A Sb atom (in C2H5OSb; bonded to O, and to 2 O of the surface) of the adsorbed product of the step O-H* + O-Sb(OEt)2* → (O)2Sb(OEt)* + EtOH (earlier: Sb(OEt)3 binds at O-H and loses OEt as EtOH) on SiO2 (amorphous, 4.1 surface OH per nm²) (coverage 0.69 per nm²) was studied in r2SCAN ΔSCF on r2SCAN+rVV10 geometries (remark: not checked against measurements; one small patch, and a learned potential made the glass; the surface is metastable, as it has a lower form; the product may have lower forms), where its initial-state part of the Sb 3d5/2 shift (relative to Sb bonded to 3 O in gaseous Sb(OEt)3) equals 0.99 eV.